Computed values

Calculations on the reaction [C4H9O3P]H* + Hf(OtBu)4 → [C4H9O3P]Hf(OtBu)3* + tBuOH (Hf(OtBu)4 = tetrakis(tert-butoxo)hafnium) at a full inhibitor layer of butylphosphonic acid (bound by BuPO3H2 → PC4H10O3* + ½ H2; 5.4 per nm²), less one molecule per cell, on bare Cu(111) slab (slab cell with a surface area of 1.48 nm²) with optB88-vdW//r2SCAN+rVV10 (remark: not checked against measurements; a higher saddle may lie on the way; an unconfirmed saddle; the reference layer relaxed to a lower form) yield a ΔE‡ relative to the separated reactants of 1.76 eV and a surface reaction barrier starting from the adsorbed state of 2.88 eV.
Calculations on the reaction [C5H7O2]* + HfCp2Me2 → Me* + [C5H7O2]Hf(C5H5)2Me (HfCp2Me2 = bis(cyclopentadienyl)dimethylhafnium) at a full inhibitor layer of acetylacetone (enol) (bound by Hacac + NH2* → C5H7O2* + NH3; 3.4 per nm²) on a-Si3N4 with an areal density of 4.3 per nm² for NH2 and 4.3 per nm² for NH (slab cell with a surface area of 1.16 nm²) with HSE06-D3(BJ)//r2SCAN+rVV10 (remark: not checked against measurements; from a constrained structure, not a true saddle; its edge-sharing tetrahedra may be unusually reactive; one patch of a glass that a learned potential made; the slab has a lower form) yield a ΔE‡ relative to the separated reactants of 4.50 eV and a surface reaction barrier starting from the adsorbed state of 5.27 eV.